Calculated properties

compound  symmetry  system  functional  remark  result
Al2Ru3Ti  #164  -  PBEsol  -  average volume per atom 13 A^3/atom
Ge2Sc2Te5  #164  Mg incorporated on the Sc sublattice (Mg_Sc), substitution level 1/8  SCAN  -  calculated widest gap in the density of states around E_F 0.708 eV; calculated HOMO-LUMO gap 0.000 eV
Se4TiW  #187  -  GFN1-xTB (tight binding)  -  average volume per atom 19 A^3/atom
TiSiC2  Cm  As substituting for C (site 3 of 10), 1 in 20  r2SCAN  -  substitutional energy 2.5 eV
beta-N4Si3  #176  Bi incorporated on the Si sublattice (Bi_Si), substitution level 1/12  PBE+D3(BJ)  doubtful  total spin magnetic moment of the cell 0.500 μB; largest on-site spin moment 0.124 μB
AsSiTa  #129  Nb incorporated on the Ta sublattice (Nb_Ta), substitution level 1/8  LDA  -  density of states within about 0.4 eV of the Fermi energy 0.248 states/eV per atom
TiWAl6  C2/m  Cd substituting for Al (next to 8 Al, 2 Ti and 2 W), 1 in 18  AM05  doubtful: it includes the strain energy of another functional's geometry  substitutional energy 1.0 eV
ScInGeSiO7  P1  -  PBEsol  -  CBM effective mass 0.43 m₀
1T-PtSSe  -  2D sheet, 3-layer  LDA (VWN)  doubtful  density of states within about 0.2 eV of the Fermi energy 0.166 states/eV per atom
BSb  F-43m  -  r2SCAN  -  a 5.257 Å; density 6.062 g/cm3; ⟨d_NN⟩ 2.276 Å; shortest nearest-neighbor distance 2.276 Å
3R-MoSSe  #160  2D sheet, 1-layer  PBE+D3(BJ)  doubtful  ionization potential 6.0 eV
InLa4O12Sc3  #2  -  PBE  doubtful: it includes the strain energy of another functional's geometry  excess enthalpy over a mechanical mixture of Pnma LaInO3 and Pnma LaScO3 1.014 meV/atom